Simulation summary

r2SCAN run on Ba3Ga4Si2 (C2/m) finished: elastic stiffness constant C46 = -4.5 GPa
r²SCAN+rVV10 run on (H5O2)(BF4) (P21/c) finished: elastic stiffness constant C11 = 38.5 GPa, elastic stiffness constant C12 = 7.7 GPa, elastic stiffness constant C13 = 18.1 GPa, elastic stiffness constant C22 = 35.2 GPa, elastic stiffness constant C23 = 11.1 GPa, elastic stiffness constant C33 = 39.2 GPa
r2SCAN run on Sr4IrZn3 (Pmm2) finished: elastic stiffness constant C44 = 21.4 GPa, elastic stiffness constant C55 = 16.2 GPa, elastic stiffness constant C66 = 15.9 GPa
r2SCAN run on GeP4 (P21/c) finished: elastic stiffness constant C11 = 57.7 GPa, elastic stiffness constant C12 = 29.3 GPa, elastic stiffness constant C13 = 40.1 GPa, elastic stiffness constant C22 = 49.4 GPa, elastic stiffness constant C23 = 34.4 GPa, elastic stiffness constant C33 = 93.5 GPa
r2SCAN run on Cu2OCl2 (Fddd) finished: elastic stiffness constant C44 = 10.3 GPa, elastic stiffness constant C55 = 8.7 GPa, elastic stiffness constant C66 = 46.2 GPa
r2SCAN run on La2B3Br (P-6m2) finished: elastic stiffness constant C11 = 171 GPa, elastic stiffness constant C12 = 36.5 GPa, elastic stiffness constant C13 = 37.2 GPa, elastic stiffness constant C33 = 112 GPa, elastic stiffness constant C44 = 37.4 GPa
r²SCAN+rVV10 run on BaSn3S4 (Pm) finished: elastic stiffness constant C44 = 25.1 GPa, elastic stiffness constant C55 = 20.2 GPa, elastic stiffness constant C66 = 39.0 GPa, elastic stiffness constant C15 = 3.5 GPa, elastic stiffness constant C25 = -4.2 GPa, elastic stiffness constant C35 = 2.9 GPa
r²SCAN+rVV10 run on C2H3AgN6O2 (P21/c) finished: elastic stiffness constant C11 = 78.4 GPa, elastic stiffness constant C12 = 32.3 GPa, elastic stiffness constant C13 = 13.3 GPa, elastic stiffness constant C22 = 94.4 GPa, elastic stiffness constant C23 = 6.9 GPa, elastic stiffness constant C33 = 35.2 GPa
r2SCAN run on Li2AgAl (F-43m) finished: elastic stiffness constant C11 = 72.2 GPa, elastic stiffness constant C12 = 44.6 GPa, elastic stiffness constant C44 = 51.0 GPa
r2SCAN run on SrAlGe (P-6m2) finished: elastic stiffness constant C11 = 127 GPa, elastic stiffness constant C12 = 43.6 GPa, elastic stiffness constant C13 = 20.1 GPa, elastic stiffness constant C33 = 71.8 GPa, elastic stiffness constant C44 = 37.7 GPa
r2SCAN run on Mn3Ga4 (C2/m) finished: elastic stiffness constant C11 = 156 GPa, elastic stiffness constant C12 = 45.8 GPa, elastic stiffness constant C13 = 45.9 GPa, elastic stiffness constant C22 = 147 GPa, elastic stiffness constant C23 = 49.0 GPa, elastic stiffness constant C33 = 134 GPa
r2SCAN run on TiAl2Si (I4/mmm) finished: elastic stiffness constant C11 = 231 GPa, elastic stiffness constant C12 = 113 GPa, elastic stiffness constant C13 = 49.9 GPa, elastic stiffness constant C33 = 244 GPa, elastic stiffness constant C44 = 89.1 GPa, elastic stiffness constant C66 = 140 GPa
r2SCAN run on Cd(OH)2 (Cm) finished: elastic stiffness constant C44 = 22.2 GPa, elastic stiffness constant C55 = 28.9 GPa, elastic stiffness constant C66 = 23.3 GPa, elastic stiffness constant C15 = 4.5 GPa, elastic stiffness constant C25 = 1.2 GPa, elastic stiffness constant C35 = -12.3 GPa
r2SCAN run on La2Si2O7 (lanthanum disilicate) (P1) finished: elastic stiffness constant C45 = -2.8 GPa, elastic stiffness constant C46 = -0.2 GPa, elastic stiffness constant C56 = -3.9 GPa
r²SCAN+U run on NiScAlO4 (Imma) finished: elastic stiffness constant C44 = 108 GPa, elastic stiffness constant C55 = 102 GPa, elastic stiffness constant C66 = 88.0 GPa
r²SCAN+U run on Co2P3O10 (C2/c) finished: elastic stiffness constant C46 = -10.9 GPa